Calculated properties

With r2SCAN+rVV10, we obtain for the reaction Si(SiH3)4(g) → Si(SiH3)3* + SiH3* (dissociative adsorption) at the two atoms of one dimer (bare Si and bare Si) on otherwise Cl-covered Si(001)-2×1 (2.36 nm² cell) (remark: its k-points omit Γ, so the gap may be too wide) a highest occupied level of the slab (before the step, relative to vacuum) of -6.06 eV and a lowest unoccupied level of the slab (before the step, relative to vacuum) of -4.90 eV.
Calculations on gaseous SeMe2 (name: dimethylselenium) with CCSD(T)//ωB97X-D3(BJ) (remark: not checked against measurements) yield an adiabatic ionization energy of 8.31 eV.
With B2GP-PLYP-D3(BJ)//ωB97X-D3(BJ), we obtain for the gas-phase dissociative ionization e⁻ + Ir(CO) → Ir⁺ + CO + 2 e⁻ (remark: not checked against measurements; a ground state's spin is unsure) a thermochemical threshold energy at 0 K of 11.73 eV.
Calculations on scandium monogermanide (ScGe) (Cmcm, orthorhombic) with r2SCAN + Boltzmann transport (remark: this method missed its lab check) yield a phonon-limited resistivity at 295 K (along a) of 61.4 μΩ cm, a phonon-limited resistivity at 295 K (along b) of 32.7 μΩ cm, a phonon-limited resistivity at 295 K (along c) of 11.0 μΩ cm and a phonon-limited resistivity at 295 K (averaged over directions) of 21.8 μΩ cm.
Calculations on an O atom (in C2H6InO3; bonded to C, O and In) of the adsorbed product of the step O-InMe2* + O3 → O-InMe(OOOMe)* (earlier: InMe3 binds at O-H and loses Me as CH4) on SiO2(101) (α-cristobalite, single SiOH: 4.9 nm⁻²) (coverage 0.61 × 10¹⁴ cm⁻²) with r2SCAN+rVV10 (remark: the product may have lower forms) yield a bond length O-C of 1.43 Å, a bond length O-O of 1.47 Å, a bond length O-In of 2.48 Å and a height above the adsorbate-free surface's top heavy atom of 2.7 Å.
With r2SCAN, we obtain for the Cu_i defect in gallium mononitride (GaN) (charge +1, atom: N with 4 Ga at 1.94 to 2.05 Å and 1 Cu at 2.00 Å, 2.0 Å from the defect) a Bader charge of N (ground state) of -1.58 e and a change in the Bader charge of N (from the perfect crystal) of 0.03 e.
Calculations on a free-standing α-PbO2-type (Pbcn) SnO2(001) slab with 4 cation layers (indices based on a 4.7 × 5.7 × 5.2 Å unit cell, bare surfaces) with r2SCAN+rVV10 (remark: the same calculation in HSE06 missed its lab check; it may have no barrier to the lower form; only metastable; the k-mesh can miss a band edge) yield an ionisation energy (from the bulk band edge, face with the higher vacuum level) of 8.49 eV and an ionisation energy (from the bulk band edge, face with the lower vacuum level) of 8.30 eV.
Calculations on a surface Ru atom (bonded to 9 Ru, and to F of the adsorbate; level with the adsorbate-free surface's top heavy atom; one of 6 alike) beside reacted F2 (split into 2 × F (on Ru)) on bare Ru(0001) (coverage 0.99 per nm²) with r2SCAN on r2SCAN+rVV10 geometries (remark: other products may be lower) yield a Bader charge of Ru (ground state) of 0.13 e and a Bader charge of Ru (with the core hole, counting its charge) of -0.15 e.
With scalar-relativistic r2SCAN, we obtain for an isolated Be⁰–Pb⁰ atom pair (lowest of the calculated electronic states) a highest occupied orbital energy (1 Å apart) of -5.08 eV, a highest occupied orbital energy (1.1 Å apart) of -5.02 eV, a highest occupied orbital energy (1.2 Å apart) of -4.92 eV, a highest occupied orbital energy (1.3 Å apart) of -4.79 eV, a highest occupied orbital energy (1.4 Å apart) of -5.01 eV and a highest occupied orbital energy (1.5 Å apart) of -5.08 eV.
Calculations on a Zn atom (neighbours O at 1.97, 1.98, 2.00 and 2.16 Å; nearest metal Zn at 2.83 Å; 2.3 Å from the defect) at an O vacancy (charge +2; the missing O was bonded to 2 In and 2 Zn; nearest metals Zn at 2.3 Å, In at 2.5 Å, Zn at 2.6 Å, In at 3.1 Å and In at 3.3 Å) in a-InGaZnO (In:Ga:Zn = 4:2:3) with HSE06 on r2SCAN geometries (remark: such values missed their lab check; a learned potential made the glass; the sign means little, as η is near 1) yield a quadrupole coupling C_Q of ⁶⁷Zn of -12.6 MHz and a field-gradient asymmetry η of 0.87.
With r2SCAN+rVV10//rev-vdW-DF2, we obtain for SiH2Cl2 adsorbed on Si-terminated Mo5Si3(110) (remark: the same calculation in rev-vdW-DF2 missed its lab check) an adsorption energy (negative if bound) of -1.50 eV and a formation energy (against HCl(g), SiH4(g) and H2(g)) of -3.16 eV.
With RPBE//rev-vdW-DF2, we obtain for the reaction Ir(MeCp)(cod)* → Ir(cyclo[CCH2CH2CHCHCH2CH2CH])(MeCp)* + H* on Ir(111) (cod: 1,5-cyclooctadiene) (remark: no saddle was found on the path; the reactant is unbound in this method, so this means little) an energy of the proposed path's top above the adsorbed reactant of 1.57 eV.
Calculations on gaseous IrCp(CNMe) (name: (cyclopentadienyl)(methyl isocyanide)iridium) with ωB97M-V//ωB97X-D3(BJ) (remark: a ground state's spin is unsure) yield a Ir 5d share of the orbital emptied by vertical ionization of 34 %, a C 2p share of the orbital emptied by vertical ionization of 32 %, a Ir 6s share of the orbital emptied by vertical ionization of 25 %, a share of the orbital emptied by vertical ionization that lies outside the free atoms' occupied shells of 5 % and a root-mean-square radius of the orbital emptied by vertical ionization of 1.9 Å.
With ωB97M-V//ωB97X-D3(BJ), we obtain for the formation of CH3Si(CH3)2SiH2Cl from SiH(CH3)3 and SiHCl via gas-phase insertion a reaction enthalpy at 298 K of -176.1 kJ/mol, a Gibbs energy of reaction at 100 °C and 1 bar of -116.7 kJ/mol, a Gibbs energy of reaction at 200 °C and 1 bar of -100.1 kJ/mol, a Gibbs energy of reaction at 300 °C and 1 bar of -83.7 kJ/mol and a Gibbs energy of reaction at 400 °C and 1 bar of -67.3 kJ/mol.
With r2SCAN ΔSCF on r2SCAN+rVV10 geometries, we obtain for a surface O atom (bonded to 3 Hf, and to Hf of the adsorbate; 1.1 Å below the adsorbate-free surface's top heavy atom) beside intact adsorbed Hf(NEtMe)4 on hydroxylated (-111) surface of monoclinic HfO2 with 2.3 terminal and 2.3 bridging OH groups per nm² (coverage 0.76 × 10¹⁴ cm⁻²) (remark: its lab check passed, but had no case like this) a core-level O 1s binding energy (from the vacuum level of the adsorbate-free surface, calibrated to one measured line) of 535.10 eV, a core-level O 1s binding-energy shift (relative to the substrate's own line) of -0.10 eV, an initial-state part of the O 1s shift (relative to the substrate's own line) of -0.03 eV and a final-state (screening) part of the O 1s shift (relative to the substrate's own line) of -0.07 eV.
With ωB97M-V//ωB97X-D3(BJ), we obtain for the reactant complex of the gas-phase reaction Al(CH3CH(CH3)O)(CH3)2 + Si(NH2)(OSiH3)3 → Al(NHSi(OSiH3)3)(CH3)2 + CH3CH(CH3)OH (singlet; second reactant: a molecular model of an amino group on oxide; surface modeled: silicon oxynitride) (remark: not checked against measurements) an enthalpy at 298 K relative to the separated reactants of -113.3 kJ/mol.
Calculations on the As_Al defect in Al7BN8 (Cm, monoclinic) (ordered compound, not a random alloy, Wyckoff site 4b, 4 × N at d_avg = 1.90 Å) with r2SCAN with HSE06 band edges (remark: the host's gap may be too narrow) yield a transition level above valence band (+2/0) of 3.17 eV, a transition level below conduction band (+2/0) of 1.92 eV, a transition level above valence band (0/-2) of 4.30 eV and a transition level below conduction band (0/-2) of 0.78 eV.
Calculations on N_O in amorphous In-Zn oxide (In:Zn = 5:1) (at an O position whose bonds measured 1.87 and 1.91 Å to Zn and 2.03 Å to In before the defect was introduced) with HSE06 (relaxed in HSE06) (remark: a learned potential made the glass; not checked against measurements, and a related check on crystals missed; one site in one model) yield a reaction energy of filling the O vacancy (negative if favourable) (from ½N2, charge 0 when empty and -1 when filled, Fermi level at the conduction band minimum) of 1.71 eV and a reaction energy of filling the O vacancy (negative if favourable) (from ½N2, charge +2 when empty and -1 when filled, Fermi level at the conduction band minimum) of 2.02 eV.
Calculations on the Si_B defect in cubic boron nitride (ground-state configuration in each charge state) with HSE06 (remark: a charge isn't stable at this strain; not checked against measurements) yield a change in formation energy at a hydrostatic volume change of -1.5% (charge -1, Fermi level at the valence band top) of 394 meV, a change in formation energy at -2% biaxial strain in the (001) plane in the most favourable orientation (charge -1, Fermi level at the valence band top) of 703 meV and a change in formation energy at +2% biaxial strain in the (001) plane in the most favourable orientation (charge -1, Fermi level at the valence band top) of -1002 meV.
Calculations on an O vacancy (charge +1; the missing O was bonded to 2 In and 2 Zn; nearest metals In at 1.9 Å, In at 2.3 Å, Zn at 2.3 Å, Zn at 2.4 Å and Zn at 3.4 Å) in a-InGaZnO (In:Ga:Zn = 1:3:2) with HSE06 (remark: not checked against measurements; a learned potential made the glass) yield an energy relative to the mean of the two neighbouring charge states (positive if this form is never stable) of 0.36 eV.
With LC-ωPBE-D3(BJ)/SMD//B3LYP-D4 with no outer waters, we obtain for the aqueous half-reaction [RuF3(OH)2(H2O)]⁻ + H⁺ + e⁻ ⇌ [RuF3(OH)(H2O)2]⁻ (remark: the same calculation in ωB97M-V/SMD missed its lab check; the method's mean absolute error on like measurements is 0.44 V) a standard reduction potential vs SHE of 0.55 V.
With r2SCAN, we obtain for a Zn atom (bonded to 3 O; to 4 O without the defect; 1.62 Å from the defect) at an O vacancy (charge 0; the missing O was bonded to 1 Ga and 3 Zn; nearest metals Ga at 1.6 Å, Zn at 1.6 Å, Zn at 1.9 Å, Zn at 2.5 Å and Zn at 3.3 Å) in a-InGaZnO (In:Ga:Zn = 1:3:6) (remark: such values missed their lab check; a learned potential made the glass) a quadrupole coupling C_Q of ⁶⁷Zn of 14.4 MHz and a field-gradient asymmetry η of 0.54.
With transition-state theory with Eckart tunneling on PBE0-D3(BJ)//ωB97X-D3(BJ), we obtain for the protolytic elimination of HBr from BBr3 + HCl to form BBr2Cl in the gas phase (remark: the same calculation in ωB97M-V missed its lab check on rates) a log10 of the rate constant in cm³ molecule⁻¹ s⁻¹ (100 °C, high-pressure limit) of -22.4, a log10 of the rate constant in cm³ molecule⁻¹ s⁻¹ (200 °C, high-pressure limit) of -20.4, a log10 of the rate constant in cm³ molecule⁻¹ s⁻¹ (300 °C, high-pressure limit) of -19.0 and a log10 of the rate constant in cm³ molecule⁻¹ s⁻¹ (400 °C, high-pressure limit) of -18.0.
With ωB97M-V//ωB97X-D3(BJ), we obtain for the gas-phase dissociative electron attachment e⁻ + WCp(CO)(NO) → WCp(CO)⁻ + NO (remark: not checked against measurements; far from the other functionals; a ground state's spin is unsure; spin-contaminated) a thermochemical threshold energy at 0 K of 2.60 eV.